DFT results

compound & symmetry & theory & result \\
\hline
Bi3WO7 & C2 & r2SCAN+U & theoretical least direct gap slope with log volume -1.11 eV; log moment slope with log volume 0.14; hydrostatic bulk modulus 103 GPa \\
CoGe2F6 & C2/c & r2SCAN+U shifted to the HSE06 gap & refractive index at long wavelengths 1.65; electronic permittivity 2.72; refractive index at 589 nm 1.68; birefringence at long wavelengths 0.047; birefringence at 589 nm 0.056; Abbe number 35 \\
KCdClF2 & P4/mmm & r2SCAN shifted to the HSE06 gap & refractive index at long wavelengths 1.58; electronic permittivity 2.48; refractive index at 589 nm 1.59; birefringence at long wavelengths 0.065; birefringence at 589 nm 0.071; Abbe number 50 \\
CrAu5 & Cmmm & DFT-r2SCAN & shear modulus 29.9 GPa; Young's modulus 84.0 GPa; Poisson ratio 0.40; density 16.7 g/cm³; hydrostatic bulk modulus 144 GPa; universal anisotropy index 0.99 \\
NbPt6Ag & P4/mmm & DFT-r2SCAN & interband ε2 (3 eV) 19; interband ε2 (5 eV) 6.3 \\
ordered Sr2CuW0.4Mo0.6O6 & P-1 & DFT-r2SCAN & nearest neighbours (Mo–O) 1.91 Å; nearest neighbours (W–O) 1.91 Å; nearest neighbours (Cu–O) 1.95 Å; nearest neighbours (Sr–O) 2.63 Å \\
CaGa4Se7 & Pmn21 & r2SCAN+rVV10 & electron density of states mass 0.29 m_e; effective density of conduction states at 300 K 3.8e+18 per cm³; distance to the next conduction band 0.13 eV; hole mass 1.5 m_e; hole density of states mass 3.0 m_e; effective density of valence states at 300 K 1.3e+20 per cm³ \\
BaLa2F8 & C2/m & DFT-r2SCAN & electrons per atom (filled shells, Ba 5p) 5.9; band centre from the valence band top (filled shells, Ba 5p) -8.17 eV; electrons per atom (filled shells, La 5d) 0.9; band centre from the valence band top (filled shells, La 5d) -1.93 eV; electrons per atom (filled shells, La 4f) 0.2; band centre from the valence band top (filled shells, La 4f) -1.21 eV \\
Ta3Se8Br6 & P-1 & r2SCAN+rVV10 & mean Bader charge (Ta) 1.92 e; mean Bader charge (Se) -0.35 e; mean Bader charge (Br) -0.50 e \\
Cs3P6N11 & P4132 & r2SCAN shifted to the HSE06 gap & onset of direct absorption at 10 per μm 6.64 eV; direct absorption at 589 nm 0.00 per μm; efficiency of an ideal solar cell 0.5 μm thick by direct absorption 0.0 % \\
La2YTe4 & Imma & r2SCAN+rVV10 & colour CIELAB (L*) 61; colour CIELAB (a*) -4; colour CIELAB (b*) 1; colour CIELAB (C*) 4 \\
Na3MnCr2O6 & C2/m & r2SCAN+U & energy above hull 22 meV/atom; density 4.35 g/cm³ \\
Th3Co3Sb4 & I-43d & DFT-r2SCAN & states at the Fermi level 0.85 per eV per atom \\
Rb2Ag2TiSe4 & C222 & r2SCAN with spin–orbit coupling & valence spin splitting 16 meV; conduction spin splitting 0.00 meV; conduction spin splitting coefficient α 0.06 eV Å \\
FeC6O2N6H8 & C2/m & r2SCAN+rVV10 & field gradient Vzz (Fe) 18.6 ×10²¹ V/m²; field gradient's asymmetry (Fe) 0.11; field gradient Vzz (O) -17.1 ×10²¹ V/m²; field gradient's asymmetry (O) 0.77; quadrupole coupling size (O) 10.6 MHz; highest NQR line (O) 2.91 MHz \\
ScHfRhPd & F-43m & DFT-r2SCAN & mean Bader charge (Sc) 1.60 e; mean Bader charge (Hf) 1.61 e; mean Bader charge (Rh) -1.75 e; mean Bader charge (Pd) -1.45 e \\
LiPb2Br4Cl & C2/m & r2SCAN+rVV10 & electron mass (at 14° from c) 0.54 m_e; electron mass (across that direction) 0.33 m_e \\
RbAg2PSeS3 & Cm & r2SCAN shifted to the HSE06 gap & refractive index at 589 nm (at 17° from a) 2.37; refractive index at 589 nm (along b) 2.52; refractive index at 589 nm (at 57° from c) 2.54 \\
BaSrRhO3 & C2/m & DFT-r2SCAN & magnetisation 0.12 T; spin polarisation at Fermi level -78 % \\
FrGaGe & P-6m2 & DFT-r2SCAN & states at Fermi level with spin-orbit coupling 0.02 per eV per atom \\
Ca2LaMn2O7 & Cmcm & r2SCAN+U & log moment slope with log volume 0.36; hydrostatic bulk modulus 161 GPa \\
Fr3Os2O8 & R-3m & DFT-r2SCAN & volume 22.7 Å³/atom \\
GdVO3 & P-1 & r2SCAN+U & mean spins with what they induce (Gd) 7 μB; mean spins with what they induce (V) 2 μB \\
La2Cu3Zn4Ga & P-4m2 & DFT-r2SCAN & states at the Fermi level 0.67 per eV per atom \\